DFT results

Q: What does r²SCAN give for the (100) surface of alpha-cristobalite-like CO2 (P41212, tetragonal) (6.0 Å film)?
A: The computed Eg is 5.5 eV.

Q: What does GGA-PBEsol give for a neutral Mn monovacancy in a sheet of Bi2MnTe4 (under +0.8% of biaxial strain in its plane, 28-atom cell, from the pure elements) (remark: doubtful)?
A: The E_form is 0.1 eV.

Task: estimate the GGA-PBEsol result for Li at the Zn position in β-brass (CuZn) (25% Li).
Answer: DOS within ~0.4 eV of EF 0.267 states/eV per atom

Q: What does HSE06@PBE give for an atomically thin sheet of ordered WSe1.5Te0.5 (remark: doubtful)?
A: The E_vac − E_CBM is 3.1 eV.

Q: What does GGA-PBEsol give for a neutral O interstitial defect in L12 Fe3Ni (32-atom cell)?
A: The DOS within ~0.4 eV of EF is 1.356 states/eV per atom and the spin polarisation near the Fermi level is 13.72 %.

Q: What does GGA-PBEsol give for a slab model of the (001) surface of Fe3Mn2 (about 13 Å thick ({310} on the underlying cubic axes), with Pd for the outermost Mn)?
A: The electron work function is 4.7 eV.

Task: estimate the rVV10 result for a neutral Pb monovacancy (site 2 of 2) in O6Pb2SnTi (R3m, rhombohedral) (30-atom cell, from the pure elements) (remark: doubtful: it includes the strain energy of another functional's geometry).
Answer: E_form 4.8 eV

Task: estimate the GGA-PBE result for ordered Ge0.5Sn0.5O2 (C2, monoclinic).
Answer: heat of formation -1.3 eV/atom

Q: What does GGA-PBEsol give for the (001) surface of wolframite InTaO4 (P2/c) (10.3 Å film)?
A: The surface energy γ is 1.4 J/m².

Task: estimate the GGA-PBEsol result for the (10-11) surface of ordered Ge0.75Si0.25 (R-3m, rhombohedral) (3.4 Å film, hydrogen-capped).
Answer: E_vac − E_VBM 5.1 eV

Task: estimate the GGA-PBEsol result for Cl substituting for O in MnP2O6 (P-31m) (1 in 18).
Answer: a-axis lattice constant 4.564 Å, cell parameter along the c axis 4.808 Å, average of the 2 shortest interatomic distances from the doping site 2.231 Å and ΔV_atom/V_atom 5.559 %

Q: What does GGA-PBE give for AlCoFeV (F-43m, cubic)?
A: The DOS within ~0.2 eV of EF is 0.764 states/eV per atom, the mean Fermi velocity ⟨vF⟩ is 1.776 10⁵ m/s, the spin polarisation near the Fermi level is 80.28 % and the largest local spin magnetic moment μ_spin is 0.561 Bohr magnetons.

Task: estimate the r²SCAN result for the (010) surface of ordered Hf0.5Ti1.5N (Amm2, orthorhombic) (6.9 Å film).
Answer: surface energy γ 2.4 J/m²

Task: estimate the PBE+D3 result for neutral Sb on the Se site (6-fold site) in BiSb3Se2Te4 (Cm, monoclinic) (30-atom cell) (remark: doubtful).
Answer: total spin moment per cell 0.000 Bohr magnetons and largest local spin magnetic moment μ_spin 0.000 Bohr magnetons

Task: estimate the PET-OMAD-S+D3(BJ) (machine-learned potential) result for AsGa2In2P2Sb (Cm, monoclinic).
Answer: G_Hill 27.30 GPa, modulus of elasticity (Hill average) 71.52 GPa, frequency of the highest optical mode at Γ in the computed cell 355.6 cm-1, mixing energy relative to InGaPSb and InGaPAs in the Cm structure 29.37 meV per atom, Poisson's ratio (Voigt–Reuss–Hill average) 0.310 and hardness (Vickers, empirical estimate) 4.123 GPa

Q: What does GGA-PBEsol give for the (100) surface of AsNaZn (P4/nmm, tetragonal) (10.3 Å film)?
A: The computed lowest direct band-gap energy E_dir is 0.182 eV.